Task: estimate the PBEsol result for Zn2MgSeTeS (space group Cm, No. 8).
Answer: formation enthalpy -0.76 eV per atom

Q: What does PBEsol give for HgCdBeS3 (space group P3m1, No. 156)?
A: The formation enthalpy is -0.52 eV per atom.

Q: What does RPA@r²SCAN give for NaLaS2 (space group R3m, No. 160)?
A: The formation enthalpy is -2.08 eV per atom.

Q: What does PBEsol give for HfBi2CaO6 (space group R3, No. 146)?
A: The formation enthalpy is -2.30 eV per atom.

Task: estimate the r2SCAN result for chalcopyrite CuBS2.
Answer: formation enthalpy -0.47 eV per atom

Task: estimate the optPBE-vdW result for AlHf2SiGe (space group Imm2, No. 44).
Answer: formation enthalpy -0.51 eV per atom

Task: estimate the r²SCAN+D3(BJ)-ATM result for ScInWO6 (space group P-31c).
Answer: formation enthalpy -2.63 eV per atom

Task: estimate the PBEsol result for Mo2PtNbSe8 (space group Pmm2, No. 25) (remark: doubtful: it includes the strain energy of another functional's geometry).
Answer: formation enthalpy -0.49 eV per atom

Q: What does vdW-DF3-opt2 give for AlRhRuTa (space group I-4m2, No. 119)?
A: The formation enthalpy is -0.68 eV per atom.

Q: What does MACE-MPA-0 (machine-learned potential) give for AgInRuH6 (space group P312)?
A: The formation enthalpy is 0.06 eV per atom.

Measurements on TiZnO3 (R-3) find a formation enthalpy of -309.1 kcal/mol (298 K).
Task: estimate the r2SCAN result for TiZnO3 (space group Cmc2_1, No. 36).
Answer: formation enthalpy -2.60 eV per atom

Task: estimate the SCAN result for W3HfSe7Te (space group P3m1, No. 156) (remark: doubtful: it includes the strain energy of another functional's geometry).
Answer: formation enthalpy -0.59 eV per atom

Task: estimate the PBEsol result for SnZnCd (space group P6_3mc, No. 186).
Answer: formation enthalpy 0.09 eV per atom

Task: estimate the PET-OMat-S (machine-learned potential) result for Rh2MoZr3 (space group P4/mmm, No. 123).
Answer: formation enthalpy -0.57 eV per atom

Task: estimate the PBEsol result for Zn3Mg2Te5 (space group R3m, No. 160).
Answer: formation enthalpy -0.55 eV per atom

Task: estimate the LAK result for In4AlP5 (space group I-4m2) (remark: doubtful: it includes the strain energy of another functional's geometry).
Answer: formation enthalpy -0.51 eV per atom

Task: estimate the PET-OMAD-S (machine-learned potential) result for Ti4AlGe (space group I422).
Answer: formation enthalpy -0.41 eV per atom

Task: estimate the r²SCAN+rVV10+SOC result for MgCd3S4 (space group I-42m).
Answer: formation enthalpy -1.05 eV per atom

Q: What does LDA give for GaNb10Ge (space group C2/m, No. 12) (remark: doubtful: it includes the strain energy of another functional's geometry)?
A: The formation enthalpy is -0.14 eV per atom.

Task: estimate the optB88-vdW result for BiZn5Ba4 (space group C2/m, No. 12).
Answer: formation enthalpy -0.37 eV per atom

Q: What does HSE06 give for SnInPdMg (space group P3m1, No. 156)?
A: The formation enthalpy is -0.42 eV per atom.

Task: estimate the HSE06 result for Bi2Sb2STe5 (space group R3m) (remark: doubtful: it includes the strain energy of another functional's geometry).
Answer: formation enthalpy -0.18 eV per atom

Q: What does PBEsol give for MoWTa2N4 (space group P3m1, No. 156)?
A: The formation enthalpy is -0.83 eV per atom.

Task: estimate the WC result for CdAgCsO2 (space group C2/m, No. 12) (remark: doubtful: it includes the strain energy of another functional's geometry).
Answer: formation enthalpy -0.87 eV per atom

Experiment gives PdSi (Pnma) a formation enthalpy of -57.8 kJ/mol.
Q: What does PBEsol give for PdSi (space group Cmcm, No. 63)?
A: The formation enthalpy is -0.46 eV per atom.

Q: What does MACE-MPA-0 (machine-learned potential) give for Zn4SSeTe2 (space group I-42m, No. 121)?
A: The formation enthalpy is -0.59 eV per atom.

Q: What does SCAN+rVV10 give for CoHf2P (space group Amm2, No. 38) (remark: doubtful: it includes the strain energy of another functional's geometry)?
A: The formation enthalpy is -0.93 eV per atom.

Task: estimate the TM result for Ca4SSe3 (space group P4/mmm, No. 123).
Answer: formation enthalpy -2.14 eV per atom

Q: What does optB88-vdW give for Ir3Fe (space group P2/m, No. 10) (remark: doubtful: it includes the strain energy of another functional's geometry)?
A: The formation enthalpy is -0.05 eV per atom.

Task: estimate the r2SCAN result for Cu3AuLi2 (space group P4/mmm, No. 123).
Answer: formation enthalpy 0.00 eV per atom

Q: What does PET-OMat-S (machine-learned potential) give for Cs2CoRhS4 (space group Imm2) (remark: doubtful: it relaxed to a cell whose proportions differ from the given one's by over 8%)?
A: The formation enthalpy is -0.71 eV per atom.

Q: What does LDA give for Ta5TiN6 (space group Imm2) (remark: doubtful: it includes the strain energy of another functional's geometry)?
A: The formation enthalpy is -1.63 eV per atom.